At the r²SCAN+rVV10 level, SiH4 on the Ti-ended clean TiN(111) slab (coverage 1.08 per nm², reacted: split into SiH2 (on Ti) and 2 × H (on Ti), 2 Si-H bonds opened) (remark: this method missed its lab check; the slab's magnetism is unchecked; the slab's magnetism is probably much exaggerated) shows a reactive adsorption energy from the gas (negative if exothermic) of -4.63 eV. According to RPBE-D3//r²SCAN+rVV10, HCOOH on (2×1) Si0.5Ge0.5(100) with the dimer dangling bonds saturated by hydrogen, one H per dimer atom (coverage 0.82 per nm², reacted: CH3O2 (with H from the surface, on Si)) (remark: not checked against measurements; one random arrangement of the alloy; other products may be lower) has a reactive adsorption energy from the gas (negative if exothermic) of -0.79 eV.